free-standing HfO2 slab (parent phase: tetragonal P42/nmc, orientation: (101), cation layers: 6), indexed on a 3.6 × 3.6 × 5.2 Å cell, bare, doped with 1 Zr for Hf per 45 Å² cell, dopants in the outermost cation layer by r²SCAN+rVV10 (remark: not checked against measurements; the doped film is only metastable) => solution energy (taking up monoclinic ZrO2 and giving off monoclinic HfO2) -0.192 eV per Zr, change on doping in the vacuum-level step (face near the dopants minus far face) -0.03 eV